Simulation summary

Within r2SCAN, an O atom (bonded to 3 Ga; 2.92 Å from the defect) at an O vacancy (charge +2; the missing O was bonded to 3 Ga; nearest metals Ga at 1.7 Å, Ga at 2.1 Å, Ga at 2.7 Å, Ga at 2.7 Å and In at 3.3 Å) in a-InGaZnO4 (cooling rate 3 K/ps) (remark: such values missed their lab check; a learned potential made the glass; includes a lasting rearrangement of the glass) is found to have a ¹⁷O quadrupolar coupling constant C_Q of 5.07 MHz and a quadrupolar asymmetry parameter ηQ of 0.81.